First-principles data

Formula & System & Theory & Remark & Energetically favored charge state across the whole 4H-SiC bandgap [e] \\
\hline
C dangling bond (backed by three Si, a C adatom over a second-layer C) with added F near the interface of nitrided SiO2 on the polar faces of 4H-SiC & 0.4 Å into nitrided a-SiO$_2$ from interface 1 (Si-face 4H-SiC(0001)/SiO$_2$) & hybrid DFT (HSE06) & one site in one model; shallow levels aren't counted; a lower structure may be missing & 0.00 \\